Task: estimate the r²SCAN molecular dynamics result for one impact of a neutral 25 eV Ar atom on H-passivated Si(111) (one H per top Si) after 5.2 per nm² of H-to-F exchange (normal incidence, impact parameter 1.28 Å to F (1.6 Å above the top) and 1.25 Å to Si (0.1 Å below the top), slab at 0 K) (remark: one trajectory, not a mean).
Answer: kinetic energy of the retained atoms at the end of the 532 fs run 3.12 eV, increase in potential energy at the end of the 532 fs run 12.67 eV and energy dissipated by the damping representing the surrounding solid by the end of the 532 fs run 9.32 eV